First-principles data

| compound | symmetry | theory | net moment [μB per atom] |
|---|---|---|---|
| hexagonal CaCuBi | P6_3mc, no. 186 | DFT-r2SCAN | 0.0 |
| trigonal Ra2Ba2Ta2O9 | P-3m1, no. 164 | DFT-HSE06 | 0.0 |
| rhombohedral RbCo2Ni2As2 | R-3m, no. 166 | DFT-r2SCAN | 0.0 |
| tetragonal Cs2EuSiTe4 | I-42m, no. 121 | DFT-PBE | 0.9 |
| hexagonal Cs2Nb3Re3Se6 | P-6, no. 174 | r2SCAN+rVV10 | 0.0 |
| Cu2CoO4 | Fd-3m | DFT-r2SCAN | 0.1 |
| monoclinic Fe2CuBe3 | C2/m, no. 12 | DFT-r2SCAN | 0.0 |
| hexagonal CsTi3Sb5 | P6/mmm, no. 191 | DFT-PBE | 0.0 |